Calculated properties

Formula, Symmetry, System, Theory, ħω_p (Drude) [eV]
Sc6ZrTe9, P-31m, "wavelength: 633, thickness: 10", "r²SCAN, from the optical spectrum", 2.98
FeInSn2O6, R3, -, "r²SCAN, from the optical spectrum", 2.72
ZnSc8Hf6N15, R-3m, -, "r²SCAN, from the optical spectrum", 4.68
WSi, P-6m2, -, "r²SCAN, from the optical spectrum", 3.92
VMn, Pm3̄m, -, "r²SCAN, from the optical spectrum", 4.74
Li4Bi2O, I4/mmm, -, "r²SCAN, from the optical spectrum", 6.65
U2Mo2C3, C2/m, "wavelength: 633, thickness: 10", "PBEsol, from the optical spectrum", 2.22
YMg₂Zr₅CN₇, I4mm, -, "r²SCAN, from the optical spectrum", 4.74
Na₂TaN₂, R3̄m, -, "r²SCAN+rVV10, from the optical spectrum", 3.09
ErCoGa, Pnma, -, "r²SCAN, from the optical spectrum", 2.46
ZnGa₃Al₂As₆, P31m, -, "r²SCAN, from the optical spectrum", 2.41
NbO2, Pbcn, -, "r²SCAN+rVV10, from the optical spectrum", 2.18
Ruddlesden-Popper Ba₂RuO₄, -, -, "r²SCAN, from the optical spectrum", 2.43
SrMg₃Ag₂, P6/mmm, -, "r²SCAN, from the optical spectrum", 5.92
Mg2Cu2SnGe, P-4m2, -, "r²SCAN+rVV10, from the optical spectrum", 6.80
Cu64O, Amm2, -, "r²SCAN, from the optical spectrum", 4.43
Zr₅N₆, C2/m, -, "r²SCAN, from the optical spectrum", 4.51
TiMoRe2, I4/mmm, -, "r²SCAN, from the optical spectrum", 4.63
Na₇SrMgPd, P4mm, -, "r²SCAN, from the optical spectrum", 4.53
Sr₂Hg₂Nb₃O₁₀, I4/mmm, -, "r²SCAN+rVV10, from the optical spectrum", 3.16
Pd₂Ga, Pnma, -, "r²SCAN, from the optical spectrum", 4.83
CaLaY₂Te₄, P4/mmm, -, "r²SCAN+rVV10, from the optical spectrum", 4.71
ZnB4N4, P-6m2, -, "r²SCAN+rVV10, from the optical spectrum", 3.02
Li₂MgB₃, P6₃/mmc, -, "r²SCAN, from the optical spectrum", 6.55
Si3C13, P2, -, "r²SCAN+rVV10, from the optical spectrum", 2.20
LiCu2Si, Fm-3m, "wavelength: 633, thickness: 10", "PBEsol, from the optical spectrum", 7.69
K₄NbO₄, P4̄2₁c, "wavelength: 633, thickness: 10", "r²SCAN, from the optical spectrum", 1.98
LiCd₂, Immm, -, "r²SCAN, from the optical spectrum", 7.60
Na₃Sc₃Zr₂O₆N₂, R3̄m, -, "r²SCAN+rVV10, from the optical spectrum", 3.48
Ho₈Bi₃O₈Te, P3̄m1, -, "r²SCAN, from the optical spectrum", 3.56
Ca₅Al₆, Cmmm, -, "r²SCAN, from the optical spectrum", 4.31
Tb₁₂P₃Se₁₀, R3, "wavelength: 555, thickness: 200", "r²SCAN, from the optical spectrum", 3.26